With PBEsol molecular dynamics, we obtain for one impact of a neutral 5 eV Cl atom on reconstructed clean β-Si3N4(0001) (incidence along the surface normal, lateral distance 1.78 Å to the N atom 0.8 Å below the top and 0.46 Å to the Si atom 1.9 Å below the top, slab temperature 0 K) (remark: not checked against measurements; one trajectory, not a mean) a Cl projectile depth at deepest penetration (from the topmost host atom, positive downward) of 0.25 Å and a peak slab-atom recoil energy of 0.89 eV.